Computed values

## PrRuSn (space group Pnma, orthorhombic)
DFT-r2SCAN results
wavelength (dip in reflectance): 390 nm
reflectance (dip in reflectance): 44 %

## TiRhIrGa (space group F-43m, cubic)
DFT-r2SCAN results
wavelength (dip in reflectance): 460 nm
reflectance (dip in reflectance): 42 %

## BaRh2Ga (space group R-3m, rhombohedral)
DFT-r2SCAN results
wavelength (dip in reflectance): 570 nm
reflectance (dip in reflectance): 42 %

## Ba2NiSi3 (space group P-62m, hexagonal)
DFT-r2SCAN results
wavelength (dip in reflectance): 600 nm
reflectance (dip in reflectance): 32 %

## Y10Ge3As3 (space group P-62m, hexagonal)
DFT-r2SCAN results
wavelength (dip in reflectance): 500 nm
reflectance (dip in reflectance): 38 %

## BaYS2 (space group R-3m, rhombohedral)
r²SCAN+rVV10 results
wavelength (dip in reflectance): 530 nm
reflectance (dip in reflectance): 2 %

## Rh5B4 (space group P6_3/mmc, hexagonal)
DFT-r2SCAN results
wavelength (dip in reflectance): 400 nm
reflectance (dip in reflectance): 43 %

## Sr2AgGa5 (space group Cmcm, orthorhombic)
DFT-r2SCAN results
wavelength (dip in reflectance): 580 nm
reflectance (dip in reflectance): 55 %

## TiFeRhGe (space group F-43m, cubic)
DFT-r2SCAN results
wavelength (dip in reflectance): 560 nm
reflectance (dip in reflectance): 45 %

## TiFe6Sn6 (space group P6/mmm, hexagonal)
DFT-r2SCAN results
wavelength (dip in reflectance): 740 nm
reflectance (dip in reflectance): 54 %

## La2CuZn (space group P4/mmm)
DFT-r2SCAN results
wavelength (dip in reflectance): 660 nm
reflectance (dip in reflectance): 55 %

## LiCu2Si (space group Fm-3m)
DFT-r2SCAN results
wavelength (dip in reflectance): 560 nm
reflectance (dip in reflectance): 14 %

## CaLaPd5Si2 (space group P4/mmm)
DFT-r2SCAN results
wavelength (dip in reflectance): 560 nm
reflectance (dip in reflectance): 52 %

## Zr2SiP3 (space group P-4m2, tetragonal)
DFT-r2SCAN results
wavelength (dip in reflectance): 720 nm
reflectance (dip in reflectance): 44 %

## ZrAgSi (space group P-6m2, hexagonal)
DFT-r2SCAN results
wavelength (dip in reflectance): 400 nm
reflectance (dip in reflectance): 46 %

## Cu2Zn6Al (space group C2/m, monoclinic)
DFT-r2SCAN results
wavelength (dip in reflectance): 530 nm
reflectance (dip in reflectance): 66 %

## Ba4CaInAl5 (space group P-6m2, hexagonal)
DFT-r2SCAN results
wavelength (dip in reflectance): 460 nm
reflectance (dip in reflectance): 45 %

## Mg3Pd4Sn2 (space group P-3m1, trigonal)
DFT-r2SCAN results
wavelength (dip in reflectance): 570 nm
reflectance (dip in reflectance): 33 %

## ScZr4P5 (space group I4/mmm, tetragonal)
DFT-r2SCAN results
wavelength (dip in reflectance): 610 nm
reflectance (dip in reflectance): 34 %

## CaLa2ZnN (space group P4/mmm, tetragonal)
r²SCAN+rVV10 results
wavelength (dip in reflectance): 620 nm
reflectance (dip in reflectance): 45 %

## LaNiRu (space group Imma)
DFT-r2SCAN results
wavelength (dip in reflectance): 480 nm
reflectance (dip in reflectance): 53 %

## LaCu2Al2 (space group I4/mmm, tetragonal)
DFT-r2SCAN results
wavelength (dip in reflectance): 620 nm
reflectance (dip in reflectance): 51 %

## Ca5Pt3 (space group P6_3/mcm, hexagonal)
DFT-r2SCAN results
wavelength (dip in reflectance): 410 nm
reflectance (dip in reflectance): 32 %

## Sc6Pd5Zn (space group Cmmm, orthorhombic)
DFT-r2SCAN results
wavelength (dip in reflectance): 460 nm
reflectance (dip in reflectance): 23 %

## Ba2SnBiSb (space group Pmmn, orthorhombic)
r²SCAN+rVV10 results
wavelength (dip in reflectance): 400 nm
reflectance (dip in reflectance): 43 %

## primitive tetragonal HoRh4B4
DFT-r2SCAN results
wavelength (dip in reflectance): 500 nm
reflectance (dip in reflectance): 48 %

## Sc6Rh5Al (space group Immm, orthorhombic)
DFT-r2SCAN results
wavelength (dip in reflectance): 480 nm
reflectance (dip in reflectance): 31 %

## Sr2CoFeO6 (space group I4/mmm, tetragonal)
r²SCAN+U results
wavelength (dip in reflectance): 700 nm
reflectance (dip in reflectance): 31 %

## B2 SrCd
DFT-r2SCAN results
wavelength (dip in reflectance): 730 nm
reflectance (dip in reflectance): 51 %

## YSc2SiC (space group P4/mmm, tetragonal)
DFT-r2SCAN results
wavelength (dip in reflectance): 450 nm
reflectance (dip in reflectance): 41 %

## La2PdCu (space group Amm2, orthorhombic)
DFT-r2SCAN results
wavelength (dip in reflectance): 460 nm
reflectance (dip in reflectance): 38 %

## Hf4AlGe (space group I422, tetragonal)
DFT-r2SCAN results
wavelength (dip in reflectance): 530 nm
reflectance (dip in reflectance): 44 %